{"compound": "BeOs2Si", "system": "(110) film, about 8 Å thick (on the ordered crystal's own axes)", "method": "PBEsol", "work function [eV]": 5.07}
{"compound": "B2 Co1 Ni1(100)", "space_group": "P2₁/m, #11", "system": "11.1 Å film", "method": "PBEsol", "work function [eV]": 5.18}